Simulation summary

| crystal | space group | functional | states at the Fermi level per eV per atom of its element (Sc 3d) | states at the Fermi level per eV per atom of its element (Pd 4d) | states at the Fermi level per eV per atom of its element (Zn 3d) | states at the Fermi level per eV per atom of its element (In 5s) | states at the Fermi level per eV per atom of its element (In 5p) |
|---|---|---|---|---|---|---|---|
| rhombohedral Sc-Pd-Zn-In compound Sc<sub>4</sub>Pd<sub>2</sub>ZnIn | R-3m | r²SCAN | 0.74 | 0.26 | 0.010 | 0.033 | 0.41 |